Ti3Mo4 (R-3m) was studied in r2SCAN, where its volume equals 15.8 Å³ per atom.
Within HSE06, K7NaSn8O12 (R3) is found to have a volume of 20.8 Å³ per atom.
YPd2Ga (P63/mmc) was studied in PBEsol, where its volume equals 18.2 Å³ per atom.
Within PBEsol, MgB2C2 (No. 64) is found to have a volume of 9.5 Å³ per atom.
AlHg2LiO4 (No. 13) was studied in r2SCAN, where its volume equals 14.2 Å³ per atom.
Sm2Pr3Ge3 (No. 83) was studied in r2SCAN, where its volume equals 27.5 Å³ per atom.
TiNiF8 (No. 12) was studied in r2SCAN+rVV10, where its volume equals 11.3 Å³ per atom.
Within r2SCAN+rVV10, CsRbC2O4 (P21/c) is found to have a volume of 17.7 Å³ per atom.
Within r2SCAN+rVV10, BeTe (F-43m) is found to have a volume of 22.4 Å³ per atom.
AlGaAc2O6 (No. 225) was studied in PBEsol, where its volume equals 11.7 Å³ per atom.
Fe2Ba2GeO7 (No. 9) was studied in r2SCAN+U, where its volume equals 16.1 Å³ per atom.
Within r2SCAN, Fe8B2Sb (P422) is found to have a volume of 11.9 Å³ per atom.
Within r2SCAN, CdAg2SiS4 (No. 82) is found to have a volume of 22.3 Å³ per atom.
WBa4N4 (No. 15) was studied in r2SCAN, where its volume equals 22.6 Å³ per atom.
ZnBa2TeO6 (No. 166) was studied in r2SCAN+rVV10, where its volume equals 13.9 Å³ per atom.
Within r2SCAN, TaSrO3 (No. 62) is found to have a volume of 13.1 Å³ per atom.